We ran r2SCAN on Ta substituting for Y in YB2C2 (P4/mbm) (1 in 8) and found that its density of states within about 0.4 eV of the Fermi energy is 0.149 states/eV per atom.
We ran r2SCAN on the (110) surface of TiCo2Hg (Fm-3m) (6.4 Å film) and found that its γ_surf is 1.8 J/m².
We ran PBEsol on In at the Ge position (next to 4 Ge) in rhombohedral Ge₃Si (R3m, rhombohedral) (1 in 21) and found that its length of lattice vector a is 3.982 Å, its lattice constant c is 19.66 Å, its average distance from the dopant site to its 4 nearest neighbors is 2.568 Å and its change in average atomic volume is 1.483 %.
We ran r2SCAN on rhombohedral InGaNAs (R3m, rhombohedral) and found that its average volume per atom is 19 Å³ per atom.
When a neutral Si-on-Mn antisite in Li2MnSiO4 (Fmm2) (32-atom cell) is calculated with PBEsol, the average outward displacement of the defect's nearest neighbors is -0.208 Å and the largest displacement of a host atom is 0.354 Å.
We ran PBE on rhombohedral Hf₂CO (R-3m, rhombohedral) and found that its B_0 is 205 GPa.
When a sheet of Hf2Zr2Te3S2Se3 is calculated with PBE, the electron affinity is 5.0 eV.
We ran PBEsol on the (11-20) surface of Nb2C (P-3m1) (4.7 Å film) and found that its density of states within about 0.2 eV of the Fermi energy is 0.831 states/eV per atom.
When the (001) surface of β-Sn (I41/amd) (6.3 Å film) is calculated with PET-OMat-S (machine-learned potential), the γ_surf is 0.3 J/m². Experiment gives Sn (I41/amd) a mean surface energy of 0.685 J/m² (solid-vapour, at the melting point).
We ran PBE on GaAl5P6 (Pmm2) and found that its low-frequency dielectric constant is 11.
When orthorhombic IrSi(0 0 1) (12.5 Å film) is calculated with PBE (remark: doubtful: it includes the strain energy of another functional's geometry), the γ_surf is 2.4 J/m².
We ran r2SCAN on TiTaAl6 (P4/mmm) and found that its length of lattice vector a is 3.824 Å and its lattice constant c is 8.552 Å.